First-principles data

When Ni₃Fe₂Mn₅ (P4/mmm, no. 123) is calculated with MEAM (force field), the minimum optical phonon frequency ω_min at the Γ point (imaginary modes negative) is 81.60 1/cm.